* manganese zinc indium nitride MnZn2InN (P4/mmm, #123): hybrid DFT (HSE06) calculated E_gap 0.00 eV
* sodium strontium antimonide NaSrSb (P6_3/mmc, #194): DFT (r2SCAN) calculated E_gap 0.31 eV
* Ni-Cu-Sn compound Ni2CuSn (Fm-3m, #225), +1.5% shear strain between [110] and [001]: hybrid DFT (HSE06) calculated E_gap 0.00 eV
* indium ruthenium nickel carbide InRuNi2C (P4/mmm, #123): hybrid DFT (HSE06) calculated E_gap 0.00 eV
* gold silver silicide Au3Ag4Si (P4/mmm, #123), at 9 GPa: DFT-PBEsol calculated E_gap 0.00 eV
* F5N2P (Immm, #71): GW (G₀W₀@HSE06) calculated E_gap 13.29 eV
* Se2Te2V3 (C2/m, #12), no spin: DFT-PBEsol calculated E_gap 0.00 eV
* In2Al3N5 (C2/m): vdW-DF3-opt1 calculated E_gap 1.90 eV
* bismuth vanadium oxide BiVO4 (Cmcm, #63): DFT (r2SCAN) calculated E_gap 2.33 eV
* Nb-V compound Nb5V2 (I4/mmm, #139): DFT (r2SCAN) calculated E_gap 0.00 eV
* indium gallium aluminum arsenide In2Ga3AlAs6 (P2, #3): hybrid DFT (HSE06) calculated E_gap 1.14 eV
* Ni8CuAg (P4/m): DFT-PBEsol calculated E_gap 0.00 eV
* MgGeTl2In2O8 (Cm): DD-r2SCANH calculated E_gap 1.84 eV
* Hf3GeO8 (I-42m), on the lattice of Hf3SiO8: HISS+SOC calculated E_gap 7.36 eV
* ordered Mg1.5Zn0.5InPN4 (P1, #1), on the lattice of Mg3ZnGa2P2N8: r2SCANh calculated E_gap 3.55 eV
* gallium sulfide GaS (P-3m1, #164): revPBE0 calculated E_gap 3.29 eV; vs lab value: GaS (P63/mmc): band gap = 2.4 eV (approximate)
* ordered PtGeTe0.5Se0.5 (P2_1, #4): evGW0@r2SCAN calculated E_gap 0.85 eV
* KBaBi (F-43m): DFT-PBEsol calculated E_gap 0.71 eV
* C16H24B2P2 (P-1, #2): PBEsol+D3(BJ) calculated E_gap 4.04 eV
* SiTe2 (Pa-3, #205), -1.6% uniaxial strain along [111]: hybrid DFT (HSE06) calculated E_gap 0.00 eV
* Sr-Ru-Sn compound SrRuSn3 (I4mm, #107), on the lattice of SrNiSn3: DFT-PBEsol calculated E_gap 0.00 eV
* cobalt tungsten silicide Co2WSi3 (P-4m2, #115), +1.6% biaxial strain in the (001) plane, other dimensions held: SOGGA calculated E_gap 0.21 eV
* Cl4H2Si2 (P2_1/c, #14): r2SCAN+rVV10 calculated E_gap 4.96 eV
* VO2 (C2/m): hybrid DFT (HSE06) (remark: doubtful) calculated E_gap 0.52 eV; vs lab value: VO2 (phase not stated): optical gap = 0.6 eV (threshold of d-d transitions, semiconducting phase, optical absorption)
* H11Na2O8P (Pmn2_1, #31), +3% uniaxial strain along [100], other dimensions held: HSE06+D3(BJ) calculated E_gap 7.03 eV
* NbVI6 (P-31m), +1.5% uniaxial strain along [11-20]: HSE06+D3(BJ) calculated E_gap 0.89 eV
* La2TaN3O (Immm): DFT-PBEsol calculated E_gap 0.20 eV
* AuC2PTa4 (P-6m2, #187): DFT (r2SCAN) calculated E_gap 0.00 eV
* Hf2TlC (P63/mmc), -3% uniaxial strain along [0001]: HSE12s calculated E_gap 0.00 eV
* lutetium carbide LuC2 (C2/c, #15), on the lattice of GdC2: HSE12s calculated E_gap 0.00 eV; vs lab value: unstrained LuC2 (I4/mmm): band gap = 0 eV (a metal, no gap)
* AuS2Sb (Pnma, #62), at 3 GPa: evGW@r2SCAN calculated E_gap 1.35 eV
* Mg2Se2TeZn (Cmc2_1, #36): DFT (LDA) calculated E_gap 1.89 eV